Calculated properties

the thallium strontium selenide Tl2SrSe2 in R-3m was studied in r2SCAN+rVV10, where its number of 6s electrons per thallium atom in filled states equals 1.7, its Tl 6s-band center vs. VBM (occupied states) equals -5.24 eV, its number of 6p electrons per thallium atom in filled states equals 1.2, its number of 4p electrons per selenium atom in filled states equals 4.9 and its Se 4p-band center vs. VBM (occupied states) equals -2.28 eV.

C12H16Cl2CuN4O4 in P21/c was studied in r2SCAN+rVV10, where its number of 2p electrons per carbon atom in filled states equals 2.5, its C 2p-band center vs. VBM (occupied states) equals -5.54 eV, its number of 2p electrons per oxygen atom in filled states equals 4.9, its O 2p-band center vs. VBM (occupied states) equals -4.34 eV, its number of 3p electrons per chlorine atom in filled states equals 5.7 and its Cl 3p-band center vs. VBM (occupied states) equals -1.46 eV.

Within r2SCAN, the zirconium tin carbide Zr4SnC2 in Cmcm is found to have a number of 4d electrons per zirconium atom in filled states of 2.9, a barycentre of the filled part of the Zr 4d band referenced to the Fermi energy of -2.33 eV, a number of 5s electrons per tin atom in filled states of 1.3, a barycentre of the filled part of the Sn 5s band referenced to the Fermi energy of -8.10 eV, a number of 5p electrons per tin atom in filled states of 3.0 and a barycentre of the filled part of the Sn 5p band referenced to the Fermi energy of -2.74 eV.

Within r2SCAN, PaCo2Ni intermetallic in P4/mmm is found to have a number of 3d electrons per nickel atom in filled states of 8.8 and a barycentre of the filled part of the Ni 3d band referenced to the Fermi energy of -2.47 eV.

Within r2SCAN, FeNi3Pd6 in P21/m is found to have a number of 3d electrons per iron atom in filled states of 6.4, a barycentre of the filled part of the Fe 3d band referenced to the Fermi energy of -3.87 eV, a number of 3d electrons per nickel atom in filled states of 8.7, a barycentre of the filled part of the Ni 3d band referenced to the Fermi energy of -2.05 eV, a number of 4d electrons per palladium atom in filled states of 9.3 and a barycentre of the filled part of the Pd 4d band referenced to the Fermi energy of -3.13 eV.

Within r2SCAN+U, V2Cr2OF6 in Fd-3m is found to have a number of 2p electrons per fluorine atom in filled states of 5.7 and a F 2p-band center vs. VBM (occupied states) of -7.02 eV.

Within r2SCAN+rVV10, C8H18I4Si2 in P-1 is found to have a number of 3p electrons per silicon atom in filled states of 2.3, a number of 2p electrons per carbon atom in filled states of 3.3, a number of 1s electrons per hydrogen atom in filled states of 0.7, a H 1s-band center vs. VBM (occupied states) of -4.30 eV, a number of 5p electrons per iodine atom in filled states of 5.2 and an I 5p-band center vs. VBM (occupied states) of -1.49 eV.

Within r2SCAN, Cm4VO4Se4 in C2/m is found to have a number of 2p electrons per oxygen atom in filled states of 4.8, an O 2p-band center vs. VBM (occupied states) of -4.03 eV, a number of 4p electrons per selenium atom in filled states of 4.6 and a Se 4p-band center vs. VBM (occupied states) of -1.76 eV.

the titanium vanadium boride Ti2VB6 in P6/mmm was studied in r2SCAN, where its number of 3d electrons per titanium atom in filled states equals 2.9, its barycentre of the filled part of the Ti 3d band referenced to the Fermi energy equals -3.56 eV, its number of 3d electrons per vanadium atom in filled states equals 3.8, its barycentre of the filled part of the V 3d band referenced to the Fermi energy equals -3.19 eV, its number of 2p electrons per boron atom in filled states equals 2.6 and its barycentre of the filled part of the B 2p band referenced to the Fermi energy equals -5.69 eV.

BaIrZn2In intermetallic in P4/mmm was studied in r2SCAN, where its number of 5s electrons per indium atom in filled states equals 1.5, its barycentre of the filled part of the In 5s band referenced to the Fermi energy equals -5.84 eV, its number of 5p electrons per indium atom in filled states equals 2.7 and its barycentre of the filled part of the In 5p band referenced to the Fermi energy equals -2.57 eV.

Within r2SCAN, HfZr2NiPd3As4 in Pm is found to have a number of 4d electrons per palladium atom in filled states of 9.2, a barycentre of the filled part of the Pd 4d band referenced to the Fermi energy of -3.76 eV, a number of 4s electrons per arsenic atom in filled states of 1.5, a barycentre of the filled part of the As 4s band referenced to the Fermi energy of -12.10 eV, a number of 4p electrons per arsenic atom in filled states of 3.7 and a barycentre of the filled part of the As 4p band referenced to the Fermi energy of -4.19 eV.

MnAcAsO6 in P312 was studied in r2SCAN+U, where its number of 3d electrons per manganese atom in filled states equals 4.8, its Mn 3d-band center vs. VBM (occupied states) equals -3.36 eV, its number of 6d electrons per actinium atom in filled states equals 0.9, its Ac 6d-band center vs. VBM (occupied states) equals -2.78 eV, its number of 5f electrons per actinium atom in filled states equals 0.4 and its Ac 5f-band center vs. VBM (occupied states) equals -2.10 eV.

Ba5Au5Zn2 intermetallic in C2/m was studied in r2SCAN, where its number of 5p electrons per barium atom in filled states equals 6.0, its barycentre of the filled part of the Ba 5p band referenced to the Fermi energy equals -14.21 eV, its number of 5d electrons per gold atom in filled states equals 9.8, its barycentre of the filled part of the Au 5d band referenced to the Fermi energy equals -4.57 eV, its number of 3d electrons per zinc atom in filled states equals 10 and its barycentre of the filled part of the Zn 3d band referenced to the Fermi energy equals -7.68 eV.

TiTaWRh in P4mm was studied in r2SCAN, where its number of 4d electrons per rhodium atom in filled states equals 8.3 and its barycentre of the filled part of the Rh 4d band referenced to the Fermi energy equals -3.40 eV.

Hg3SeS in P21/m was studied in r2SCAN+rVV10, where its number of 5d electrons per mercury atom in filled states equals 10, its Hg 5d-band center vs. VBM (occupied states) equals -6.55 eV, its number of 4p electrons per selenium atom in filled states equals 4.9, its Se 4p-band center vs. VBM (occupied states) equals -2.52 eV, its number of 3p electrons per sulfur atom in filled states equals 5.0 and its S 3p-band center vs. VBM (occupied states) equals -2.83 eV.

Within r2SCAN, La8RuRh2 in C2/m is found to have a number of 4d electrons per rhodium atom in filled states of 8.3 and a barycentre of the filled part of the Rh 4d band referenced to the Fermi energy of -2.86 eV.